First-principles data

We ran LAK on r2SCAN geometries on an In atom (bonded to 6 O; 3.67 Å from the defect) at interstitial H (charge +1; as a hydroxyl; nearest metals Zn at 2.4 Å, In at 2.6 Å, Zn at 2.7 Å, In at 2.7 Å and In at 2.8 Å) in amorphous In-Zn oxide (In:Zn = 5:1) (remark: such values missed their lab check, which had only other elements; a learned potential made the glass; the sign means little, as η is near 1) and found that its C_Q(¹¹⁵In) is 119 MHz.

When an In atom (bonded to 5 O; to 6 O without the defect; 2.71 Å from the defect) at an O vacancy holding two H (charge +2; as one H on metal and a hydroxyl; the missing O was bonded to 2 In and 2 Ga; nearest metals Ga at 1.8 Å, Ga at 1.9 Å, In at 2.7 Å, In at 3.2 Å and Ga at 3.5 Å) in amorphous indium-gallium oxide (2:1 In:Ga) is calculated with HSE06 on r2SCAN geometries (remark: such values missed their lab check, which had only other elements; a learned potential made the glass; includes a lasting rearrangement of the glass; the sign means little, as η is near 1), the C_Q(¹¹⁵In) is -212 MHz.